DFT results

crystal; symmetry; case; method; remark; result
clean β-Ga₂O₃(010) surface; -; "C atom (in C2H5S; bonded to 2 H, C and S) of reacted EtSH (split into C2H5S (on Ga) and H (on O)), areal coverage of 0.73 per square nanometer"; r2SCAN ΔSCF on r2SCAN+rVV10 geometries; "its lab check passed, but had no case like this; the surface is metastable, as it has a lower form; other products may be lower"; C 1s binding energy (referenced to the vacuum level of the adsorbate-free surface, calibrated to one measured line) 290.97 eV
Ag(100) surface carrying 9.0 adsorbed chlorine atoms per nm², with no termination before adsorption; -; reaction Cl(g) → Cl(surface), lateral cell area of 1.33 nm²; RPBE//r2SCAN+rVV10; "r2SCAN+rVV10 missed its lab check; a rebuilt layer, which a real surface needn't reach"; ΔE_r averaged over coverage from 0 to this value -2.34 eV
gaseous Ge(NH2); -; name: amidogermanium; ωB97M-V//ωB97X-D3(BJ); not checked against measurements; "IE_v 6.81 eV; AIE 6.76 eV; EA_adiab 0.15 eV; anion VDE 0.45 eV"
AlH₃I adsorbate on Al₃Ta(110), Al-terminated; -; -; rev-vdW-DF2; -; "shortest bond from adsorbate Al to surface Al 2.68 Å; nearest surface Ta distance from adsorbate Al 2.72 Å; nearest surface Al distance from adsorbate H 1.73 Å; nearest surface Al distance from adsorbate I 2.88 Å; maximum Al-H bond length within the adsorbate 1.89 Å; intra-adsorbate Al–I bond length 2.72 Å"
the gas-phase reaction Pd(OAc)2 → Pd(OAc) + OAc; -; -; a collision-limit estimate on PBE0-D3(BJ); not checked against measurements; "log10 of the upper-bound first-order rate constant (s⁻¹) in the high-pressure limit at 200 °C -14.9; log10 of the upper-bound first-order rate constant (s⁻¹) in the high-pressure limit at 300 °C -8.7; log10 of the upper-bound first-order rate constant (s⁻¹) in the high-pressure limit at 400 °C -4.3"
amorphous Ta₂O₅ film surface with an areal OH density of 4.7/nm²; -; reaction O-H* + MoO2Br2 → O-MoO2Br* + HBr, lateral cell area 1.27 nm², under 10 Pa of gas; transition-state theory on rev-vdW-DF2//r2SCAN+rVV10; "this method missed its lab check on sticking probabilities; a lower path may exist; one patch of a glass that a learned potential made; the slab has a lower form; with estimated vibrations"; log10 of the reaction probability per surface collision at 250 °C 0.0
CaPd₂P₂; I4/mmm; DFT-r2SCAN optimised crystal structure; HSE06 + Boltzmann transport with a constant mean free path; "the same calculation in r2SCAN missed its lab check; the mean Hall coefficient's sign depends on the scattering that is assumed"; "ordinary Hall coefficient R_0 at 295 K in a weak field parallel to a (negative for electron-like carriers) 0.082 ×10⁻¹⁰ m³/C; low-field ordinary Hall coefficient R_H at 295 K for B ∥ c 0.439 ×10⁻¹⁰ m³/C; orientation-averaged normal Hall coefficient at 295 K (low field, negative for n-type conduction) 0.201 ×10⁻¹⁰ m³/C"
gas-phase ion-pair formation e⁻ + Nb(vinyl)F4 → NbF4⁻ + C2H3⁺ + e⁻; -; -; PBE0-D3(BJ)//ωB97X-D3(BJ); not checked against measurements; 0 K thermochemical limit for the reaction 9.98 eV
gas-phase reaction In(SiH3)3 → In(SiH3)2 + SiH3; -; -; a collision-limit estimate on PBE0-D3(BJ); not checked against measurements; "log10 of the upper-bound first-order rate constant (s⁻¹) in the high-pressure limit at 200 °C -8.7; log10 of the upper-bound first-order rate constant (s⁻¹) in the high-pressure limit at 300 °C -4.0; log10 of the upper-bound first-order rate constant (s⁻¹) in the high-pressure limit at 400 °C -0.6"
splitting of chemisorbed SiF₃I into adsorbed SiF₃ and an iodine adatom on Si-terminated C54-type TiSi₂(111); -; -; rev-vdW-DF2; not checked against measurements; energy change of the surface reaction, each species adsorbed on its own -0.95 eV
amorphous indium-zinc oxide (2:1 In:Zn); -; "In atom (bonded to 5 O; 3.77 Å from the defect) at interstitial H (charge -1; as H on metal; nearest metals In at 1.8 Å, In at 1.9 Å, Zn at 2.9 Å, In at 3.0 Å and Zn at 3.4 Å)"; HSE06 on r2SCAN geometries; "such values missed their lab check, which had only other elements; a learned potential made the glass; usually not the lowest form at this charge"; ¹¹⁵In NMR quadrupolar coupling parameter C_Q 260 MHz
RuCp2 adsorbed on aminated monoclinic HfO2(001), with 3.8 bridging NH2 and 3.8 bridging OH per nm²; -; coverage 0.95 per nm², intact; RPA@PBEsol//r2SCAN+rVV10; "not checked against measurements; the surface is metastable, as it has a lower form"; adsorption energy, defined as E(adsorbate/surface) − E(surface) − E(free adsorbate) -0.48 eV